First-principles data

At the HSE06 level, the (100) surface of CrBr2 (space group C2/m) (ending in Br over Cr, from the bulk band edges) shows a conduction band minimum below the vacuum level of 3.6 eV. At the r²SCAN+rVV10 level, a self-trapped hole in MgHg3Se4 (space group P-43m) (remark: no self-trapped carrier was found) shows a self-trapping energy EST of 0.00 eV. According to r²SCAN+rVV10, the (130) facet of K2MnS2 (space group #72) (top layer K, then half a layer of S and KS) has a surface energy per unit area of 0.4 J m⁻². At the r2SCAN level, the (101) facet of MoBe12 (space group #139) (top layer half a layer of Be, then MoBe4) shows a work function of 4.7 eV. At the r2SCAN level, S_C in cubic diamond (carbon) shows a transition level ε(2+/+) measured from the VBM of 1.88 eV, a transition level ε(+/0) measured from the VBM of 3.28 eV and a transition level ε(0/-) measured from the VBM of 4.43 eV. According to r2SCAN, V_O⁰ in kusachiite (copper bismuth oxide) (O-rich limit) has an energy of formation with atoms fixed at their unrelaxed positions of 3.58 eV and a net moment change of 0.0 μ_B. At the r2SCAN level, the (101) facet of orthorhombic BaZn2As2 (top layer As, then Zn, from the bulk band edges) shows a valence band maximum below the vacuum level of 4.2 eV. At the r2SCAN level, the (011) facet of Ba2TaO3N (space group #63) (top layer Ba2TaO3N, then Ba2TaO3N) shows a theoretical electronic band gap of the surface of 1.39 eV. According to HSE06, Ti on Hf's site next to a vacancy of Hf in monoclinic HfO2 (space group P21/c) (remark: the host may rearrange around Ti_Hf–v_Hf(-1); Ti_Hf–v_Hf can rearrange into a lower defect) has a spin magnetic moment in the -1 charge state of 1 μ_B. According to r²SCAN+U, the (001) facet of Sr3Fe2WO9 (space group #12) (top layer half a layer of Fe2O2, then O) has an E − E_VBM of occupied surface states of 0.58 eV, a bulk CBM minus lowest unoccupied surface-state energy of 0.17 eV and a mean tensile surface stress (τ11 + τ22)/2 of 0.9 N/m. According to r2SCAN, the (0001) surface of ZrAuZn4 (space group P6/mmm) (ending in 2 Zn over Zr) has a work function of 4.6 eV. At the HSE06 level, the (100) surface of CaB4O7 (space group Pmn21) (ending in half a plane of CaO over B, from the bulk band edges) shows a valence band maximum below the vacuum level of 6.4 eV.